At the DFT-r2SCAN level, Ga_i near the a-HfO2/a-In3GaZn2O8 interface (0.0 Å into the amorphous In3GaZn2O8 from interface 2, bonded to 4 O at charge +3, bonded to 1 Ga + 3 O at charge +1) (remark: one site in one model; one charge is only metastable; the glass itself may hold the carrier; includes a wider rearrangement of the stack; not converged with the cell's size; the same calculation in HSE06 missed its lab check) shows a (+2/+1) charge transition level above the VBM of amorphous In3GaZn2O8 of 1.40 eV.
At the HISS level, O_i near the a-Al2O3/a-In3GaZn2O8 interface (d = 1.4 Å from interface 2 (a-Al2O3 side), Al_1O_2 neighbour shell at q = +2, Al_3In_1 at q = -2) (remark: one site in one model; a metastable level in HSE06; includes a wider rearrangement of the stack; the same calculation in HSE06 missed its lab check) shows a (-1/-2) charge transition level above the VBM of amorphous In3GaZn2O8 of 1.75 eV.